First-principles data

At the r²SCAN on r²SCAN+rVV10 geometries level, a surface Zn atom (bonded to 3 O, and to O of the adsorbate; 1.3 Å below the adsorbate-free surface's top heavy atom) beside intact adsorbed hexafluoroacetylacetone (enol) on hydroxylated wurtzite ZnO(0001), with 5.6 bridging OH per nm² (coverage 0.92 per nm²) (remark: the slab has an unscreened polarization field; a bond of the surface opens) shows a Bader charge on Zn in the ground state of 1.34 e and a Bader charge on Zn in the core-hole state, including the charge of the hole of 1.93 e.